Computed values

Within ωB97M(2) with measured sublimation enthalpies, the reaction Mo((CH3)3CN)2Cl2(g) + 3/5 N2O(g) → Mo(s) + 8/5 CH3C(CH3)NH(g) + 8/5 CH3CN(g) + 3/10 O2(g) + 2 HCl(g) (remark: the same calculation in ωB97M-V missed its lab check) is found to have a ΔH_298K for the reaction of 2.78 eV. Within ωB97M-V with measured sublimation enthalpies, the reaction RuH2(PF3)4(g) + 4 N2O(g) → Ru(s) + 4 POF3(g) + H2(g) + 4 N2(g) (remark: this method missed its lab check) is found to have a ΔH_298K for the reaction of -13.35 eV.